Calculated properties

r2SCAN on HSE06 geometries run on monoclinic HfO2 [P2_1/c], defect pair of a Nb-for-Hf substitution and a N interstitial defect, charge +1, spin 1/2, about C1 symmetry, nucleus: Hf with 6 O at 2.03 to 2.24 Å and 1 N at 2.21 Å, 2.21 Å from the atom with the most spin (remark: this charge is never the stable one) finished: spin density integrated over the atom's Voronoi cell = 0.002 electrons
transition-state theory on r2SCAN+rVV10 run on unpassivated TiN(100) surface, reaction AlCl3 → AlCl2* + Cl* (dissociative adsorption), surface supercell of 1.16 nm² (remark: this method missed its lab check on barriers; its electronic state is in doubt) finished: log₁₀ of the first-order rate constant for reaction from the adsorbed state, in s⁻¹, at 100 °C = -3.4, log₁₀ of the first-order rate constant for reaction from the adsorbed state, in s⁻¹, at 200 °C = 0.0, log₁₀ of the first-order rate constant for reaction from the adsorbed state, in s⁻¹, at 300 °C = 2.2, log₁₀ of the first-order rate constant for reaction from the adsorbed state, in s⁻¹, at 400 °C = 3.7
r2SCAN+rVV10 run on β-Si3N4(0001) slab with 6.0 NH2 and 6.0 NH surface sites per nm², reaction Ga-N-H* + SiH2Cl2 → Ga-N-SiH2Cl* + HCl (next cycle's ligand exchange; following N-H* + GaMe3 → N-GaMe2* + CH4 and then N-GaMe2* + NH3 → N-GaMe(NH2)* + CH4 and then N-GaMe(NH2)* + NH3 → N-Ga(NH2)2* + CH4; the grafted Ga is bonded to one N and one NH2 of the surface), simulation cell of area 1.50 nm² finished: E_HOMO (slab, vs. vacuum, before reaction) = -4.49 eV, energy of the slab's lowest unoccupied state relative to the vacuum level before reaction = -0.75 eV, E_HOMO − E_vac of the slab after the reaction step with any gaseous product removed = -4.97 eV, lowest unoccupied eigenvalue of the final-state slab (E_vac = 0, any gas-phase product removed) = -0.99 eV
PBEsol + non-self-consistent spin-orbit coupling on rescaled r2SCAN geometries run on Re [P6_3/mmc], free-standing 0.63 nm thick (10-11) film, 6 atomic planes, top and bottom Re-terminated and truncated 0.35 Å above the next plane, [1-210] transport at 300 K (remark: not checked against measurements) finished: Sharvin conductance per unit width with EF shifted by -0.2 eV = 9.77 G₀/nm, Sharvin conductance per unit width with EF shifted by -0.1 eV = 9.42 G₀/nm, Sharvin conductance per unit width with EF shifted by +0.1 eV = 10.6 G₀/nm, Sharvin conductance per unit width with EF shifted by +0.2 eV = 11.2 G₀/nm
TASK on r2SCAN geometries run on I-doped CdTe (F-43m, 9.0×10²⁰ cm⁻³, 6.25% of Te sites substituted), neutral dopant repeated periodically, cell clamped at the dopant-free r2SCAN+rVV10 lattice, SO coupling ignored (remark: not checked against measurements) finished: dopant scattering strength for electrons 1.06 eV from the band edge at scattering vector 0.96 Å⁻¹, as rms matrix element times cell volume = 10 eV Å³
r2SCAN on r2SCAN+rVV10 geometries run on hydroxylated α-Al2O3(0001), with 15.3 bridging OH per nm², W atom (in Cl3W; bonded to 3 Cl, and to 3 O of the surface) of the adsorbed product of the step O-H* + O-WCl4* → (O)2WCl3* + HCl (earlier: WCl5 binds at O-H and loses Cl as HCl), coverage 0.73 per nm² (remark: the product may have lower forms; less sure, as electrons probably drifted into a level that the hole pulls down) finished: q_Bader(W) with the core hole (hole charge included) = 2.34 e, on-site spin magnetic moment μs of W (XPS final state, with core hole) = 0.76 μB, core-hole-induced increase in the adsorbate's Bader electron count (overestimates CT) = 0.64
RPBE//rev-vdW-DF2 run on reaction chd* → cyclo[CH2CHCHCHCHCH]* + H* on Ru(0001) precovered with 1.9 (MeCp) per nm², 1.59 nm² cell, chd: 1,3-cyclohexadiene finished: reaction barrier measured from the adsorbed reactant = 0.25 eV
RPBE run on W [Im-3m], ordered alloy with Pd on 1 of 16 W sites, neutral W15Pd cell of symmetry Pm-3m, in tension along [100], other stresses relaxed finished: true axial stress σt under 1% tensile strain = 3.04 GPa, true axial stress σt under 2.5% tensile strain = 7.14 GPa, true axial stress σt under 5% tensile strain = 13.0 GPa, true axial stress σt under 7.5% tensile strain = 17.3 GPa, true axial stress σt under 10% tensile strain = 19.4 GPa, true axial stress σt under 12.5% tensile strain = 20.2 GPa
PBEsol on HSE06 geometries run on wurtzite ZnO [P63mc], Te on O's site, charge +1, spin 1/2, about C1 symmetry, nucleus: O with 4 Zn at 1.95 to 1.99 Å, 3.42 Å from the atom with the most spin finished: ¹⁷O A_iso = -8.69 MHz, anisotropic ¹⁷O hyperfine coupling constant b (A∥ = a + 2b) = -6.05 MHz, ¹⁷O CQ = -1.06 MHz, spin density integrated over the atom's Voronoi cell = 0.039 electrons
r2SCAN+rVV10//rev-vdW-DF2 run on atomic H adsorbed on Si-terminated Mo3Si(110) precovered with 3.7 N(CH3)2 per nm², 1.35 nm² cell (remark: the same calculation in rev-vdW-DF2 missed its lab check on clean surfaces; the search may have missed a lower arrangement of the layer) finished: reaction energy of formation from gaseous H2 = -0.18 eV, ΔΔE_ads vs. clean surface (positive = weaker binding) = -0.04 eV
r2SCAN+rVV10 run on amorphous InGaZnO4 with 6.9 OH per nm², band of the Si-H stretch of SiH3 bonded to O (the 3rd highest in wavenumber of 3 such; one mode per cell) at the reacting site after the step O-H* + SiH3(NiPr2) → O-SiH3* + HNiPr2, 1.2 nm² cell (remark: such values missed their lab check in r2SCAN+rVV10; one small patch, and a learned potential made the glass; the product may have lower forms) finished: harmonic frequency = 2123 cm-1, anharmonic vibrational frequency in the Morse approximation = 2045 cm-1, vibrational wavenumber in the harmonic approximation with hydrogen exchanged for deuterium = 1526 cm-1
HISS run on vacant O site near the interface of orthorhombic-phase HfO2(100) on amorphous SiO2, 0.3 Å into orthorhombic HfO2 from interface 2, site bonded to 2 Hf + 1 Si (remark: one site in one model; a metastable level in HSE06; the defect moves or rebonds away from this site; a nearby site is lower; a lower state of another sort isn't counted; not converged with the cell's size; the same calculation in HSE06 missed its lab check) finished: Fermi energy, from the orthorhombic HfO2 VBM, at which charge states +2 and +1 are equally stable = 5.82 eV
LDA run on a bilayer of GaSe-type GaInS2 (S-Ga-In-S from the bottom) on SnS2 sliding from AbC AccA to AbC BaaB stacking, sites lettered from the bottom, anions in capitals, strained to a common lattice (remark: not checked against measurements) finished: peak sliding shear stress from AbC AccA stacking = 375 MPa
DD-RSH-CAM run on MgZn7Se8 [F-43m], Hf on Zn's site, an ordered alloy, on the 4b site with 4 Se neighbours at a mean 2.47 Å (remark: a lower state may be missing; spin-orbit coupling matters here, and is left out; less sure for a partly filled d or f shell) finished: E(+2/+1) - E_VBM = 2.03 eV, E_CBM - E(+2/+1) = 1.17 eV, E(+1/0) - E_VBM = 3.08 eV, E_CBM - E(+1/0) = 0.12 eV
r2SCAN+rVV10//rev-vdW-DF2 run on the reaction SiF* → F* + Si* on Si-terminated tetragonal WSi2(112) precovered with 4.8 Cl per nm², 1.24 nm² cell (remark: not checked against measurements; the surface itself rearranges; the layer rearranges into a higher form than its reference, and a lower one may exist) finished: ΔEr (each adsorbed species calculated separately) = 0.17 eV
r2SCAN with half a core hole run on amorphous In-Zn mixed oxide with a molar In-to-Zn ratio of 5:1, O atom (neighbours In at 2.08 Å (which has 5 O), In at 2.12 Å (5 O), In at 2.15 Å (6 O); 3.88 Å from the defect) at an O vacancy (charge 0; the missing O was bonded to 3 In; nearest metals In at 1.6 Å, In at 1.7 Å, In at 2.0 Å and In at 3.8 Å), spectrum broadened by 1 eV, photon energies calibrated using the experimental ZnO peak (remark: such values missed their lab check; a learned potential made the glass) finished: O K-edge absorption onset at a cross section of 0.25 Mb = 530.85 eV, normalized first moment of the O K-edge XAS spectrum over 528–548 eV = 538.65 eV, photon energy of the 1st of 4 absorption maxima at the oxygen K edge = 534.8 eV, photon energy of O K-edge absorption peak 2 of 4 = 536.9 eV, energy of the 3rd of 4 peaks in the O K-edge XAS spectrum = 539.2 eV, energy of the 4th of 4 peaks in the oxygen K-edge X-ray absorption spectrum = 543.6 eV
rev-vdW-DF2 run on clean rutile SnO2(110) slab, ordered monolayer of the thiol C6H6S (R-SH → RS* + H*, R = phenyl, H* on a surface anion), grafting density 4.66 molecules/nm², 2 per simulation cell (remark: sensitive to the slab's thickness) finished: mean number of surface anchoring bonds = 1 per molecule, average S–Sn bond length (molecule–surface) = 2.60 Å
PBEsol run on Mg-substituted polar orthorhombic ZrO2 with Mg on 3.12% of cation sites, having compensating vacancies on 1.56% and uncompensated vacancies on 1.56% of its O sites, mechanically free, single SQS configuration Zr31MgO62, uniform polarization flip, spacer layers turn polar and polar layers turn into spacers (remark: the same calculation in r2SCAN+rVV10 missed its lab check; real films switch at far lower fields) finished: forward-switching intrinsic Ec, from the steepest gradient of the energy–polarization path = 8.8 MV/cm, Ec (intrinsic, max. path slope, backward) = 4.2 MV/cm
PBE0-D3(BJ)//ωB97X-D3(BJ) run on gas-phase dissociative electron attachment e⁻ + SeCl(OSiMe3) → SeCl + OSiMe3⁻ (remark: not checked against measurements) finished: thermodynamic threshold energy at 0 K = 0.02 eV
r2SCAN run on amorphous In-Ga mixed oxide with a molar In-to-Ga ratio of 1:5, O atom (bonded to 1 In and 2 Ga; 3.23 Å from the defect) at an O vacancy (charge 0; the missing O was bonded to 2 In and 2 Ga; nearest metals Ga at 1.0 Å, Ga at 2.2 Å, In at 2.2 Å, In at 2.8 Å and Ga at 3.2 Å) (remark: not checked against measurements; a learned potential made the glass; with the core hole its sign may differ) finished: initial-state O 1s core-level binding energy shift relative to the O average in the defect-free film = -0.38 eV, initial-state O 1s core-level binding energy shift relative to the same atom in the defect-free structure = -0.28 eV
RPBE on r2SCAN geometries run on initially clean Mo(100) surface with N at a coverage of 15.2 × 10¹⁴ cm⁻², recoil ejection of N from the surface, 0.79 nm² slab at 0 K, outermost N launched along the outward normal, 3 bonds to substrate Mo (remark: the same calculation in r2SCAN missed its lab check on differences between elements' cohesive energies) finished: single-point removal energy of neutral N with no geometry optimization = 7.55 eV
r2SCAN run on Pt_i in amorphous Al2O3, in charge state +2, EF = (E_VBM + E_CBM)/2, averaged over the most favourable site per cell (remark: not checked against measurements; a learned potential made the glass) finished: solution energy relative to bulk Pt = 3.95 eV, solution energy (atomic Pt reference) = -1.72 eV
TASK on r2SCAN+rVV10 geometries run on 2H-MoTe2 (P63/mmc) with O on 1% of the Te sites (2.6×10²⁰ cm⁻³), bulk layered crystal, periodic array of neutral dopants, at the undoped r2SCAN+rVV10 lattice, no spin-orbit coupling (remark: not checked against measurements) finished: E_K − Ec in the undoped host = 0.026 eV, change in the K-point conduction valley energy measured from the band edge due to doping = -0.045 eV, E_VBM − Ev(K) in the undoped host = 0.040 eV, Δ(E_VBM − E_K) of the valence valley at K on doping = 0.048 eV
HSE06 on r2SCAN geometries run on amorphous In-Zn mixed oxide with a molar In-to-Zn ratio of 2:1, O atom (bonded to 3 In and 1 Zn at 1.99 to 2.23 Å), pristine, quenched model 6 (remark: such values missed their lab check; a learned potential made the glass) finished: NQCC C_Q for ¹⁷O = 3.75 MHz